HfF3⁻ + NH2 channel of dissociative attachment to HfF3(NH2) in the gas phase; B2GP-PLYP-D3(BJ)//ωB97X-D3(BJ) (remark: not checked against measurements); thermochemical threshold energy at 0 K 3.40 eV